Simulation summary

HSE06@PBE run on As2Se3 (arsenic triselenide), two-dimensional structure, constrained to the Sb2Se3 lattice finished: VBM depth below vacuum = 5.8 eV